hybrid DFT (HSE06) run on InSn (space group P4/mmm), at 4 gigapascals (remark: without LO-TO splitting) finished: maximum zone-center phonon frequency (no LO-TO splitting) = 101 cm-1
vdW-DF3-opt2 run on Sc2Ru4BCSi2 (space group Amm2) finished: density of states N(E) averaged over approximately E_F ± 0.2 eV = 0.344 states/eV per atom
MACE-MPA-0 (machine-learned potential) run on RbKLiBi (space group P21/m) finished: shear modulus (VRH average) = 6.61 GPa, VRH Young's modulus = 16.98 GPa, ω_max(Γ) of the simulation cell = 415.3 cm-1, formation energy referenced to the Cmcm phases of Rb2LiBi and K2LiBi = 0.499 meV/atom, Poisson's ratio (Hill) = 0.284, polycrystalline longitudinal elastic wave velocity v_l = 2.465 km s⁻¹
r2SCAN+D3(BJ)-ATM run on CsTlO2 (space group R-3m) finished: lowest ω_opt(Γ) (< 0 if imaginary) = 53.00 cm-1, average electronic part of the relative permittivity = 5.102, orientationally averaged refractive index in the long-wavelength limit = 2.259
optB88-vdW run on V2Tl (space group I4/mmm) finished: density of states N(E) averaged over approximately E_F ± 0.2 eV = 0.712 states/eV per atom, average Fermi velocity = 3.490 10⁵ m/s
hybrid DFT (HSE06) run on CdZn2SSe2 (space group Cm) finished: calculated minimum direct band gap = 2.110 eV
r2SCAN+SOC run on CsAgPo (space group P4/nmm), under biaxial strain of +1% in the (001) plane finished: atomic volume = 39.3 Å3/atom
DFT (r2SCAN) run on V3MoSi2Ge2 (space group Pmm2), in the unit cell of Ti3MoSi2Ge2 finished: density of states N(E) averaged over approximately E_F ± 0.2 eV = 0.823 states/eV per atom
HISS+SOC run on Th2N2Se (space group P-3m1), +1% strain applied along the [1-100] axis finished: calculated minimum direct band gap = 2.873 eV
MGGAC run on ordered BeS0.5Se0.5 (space group I-42d) (remark: doubtful) finished: electron effective mass = 0.36 mₑ
DFT-PBEsol run on WAgGa2 (space group P4/mmm) finished: lowest ω_opt(Γ) (< 0 if imaginary) = 14.85 cm-1
PBEsol+DMFT run on RuPSe (space group P21/c), in the unit cell of RuAsSe finished: max. long-lived d moment (PM state) = 0.014 Bohr magnetons, highest instantaneous on-site magnetic moment of the d electrons = 1.447 Bohr magnetons
PET-OMat-S (machine-learned potential) run on Mg5ZnO6 (space group P-3m1), under biaxial strain of +2.25% in the (0001) plane, other dimensions fixed finished: strain energy = 11.37 meV/atom, ⟨σ_∥⟩ (tension positive) = 7.918 GPa
DFT-PBEsol run on rock-salt CrC, under biaxial strain of +1.6% in the (110) plane, other dimensions fixed finished: lowest ω_opt(Γ) (< 0 if imaginary) = 444.8 cm-1
HSE12s run on TiSiC2 (space group P-4m2) finished: calculated bandgap = 1.03 eV
DFT-PBEsol run on Cs2ScCl5 (space group P4/mmm) finished: c33 = 53.61 GPa, c44 = 5.98 GPa, Poisson's ratio (Hill) = 0.254, polycrystalline longitudinal elastic wave velocity v_l = 2.713 km s⁻¹, transverse sound velocity v_t of the polycrystalline aggregate = 1.557 km s⁻¹, Debye temperature (elastic) = 158.7 K